Simulation summary

Task: estimate the DFT (LDA) result for a film, in (0001) orientation, of Zr₃In (about 10 Å thick, with Al for the outermost In).
Answer: work function 4.22 eV

Q: What does hybrid DFT (HSE06) give for a neutral Ta vacancy in Cs2TaBr6 [Fm-3m] (36-atom cell)?
A: The density of states within about 0.4 eV of the Fermi level is 0.424 states/eV per atom.